Calculated properties

r2SCAN gives PbPd2Sb in No. 187 a formation energy of -0.37 eV per atom.